First-principles data

r2SCAN+U predicts that Ba3BiFe2O9 (P-3m1) has a PDOS(EF) of barium 5d orbitals per eV per atom of Ba of 0.001, a PDOS(EF) of bismuth 6s orbitals per eV per atom of Bi of 0.024, a PDOS(EF) of bismuth 6p orbitals per eV per atom of Bi of 0.010, a PDOS(EF) of iron 3d orbitals per eV per atom of Fe of 0.10 and a PDOS(EF) of oxygen 2p orbitals per eV per atom of O of 0.089.

r2SCAN predicts that Pd4Pt2Bi (C2/m) has a modulus of elasticity in shear of 32.4 GPa, a Young's modulus of elasticity of 91.7 GPa, a Poisson's ratio of 0.41, a density of 15 g/cm^3, a bulk modulus −V(∂P/∂V) of 175 GPa and a universal elastic anisotropy index of 2.1.

r2SCAN gives ScHf3V8 (Cm) a magnetization M of 0.00 μB per atom.

r2SCAN+U gives KCoP3O9 (P-6c2) a P–O nearest-neighbor distance of 1.49 Å, a Co–O nearest-neighbor distance of 2.10 Å and a K–O nearest-neighbor distance of 2.76 Å.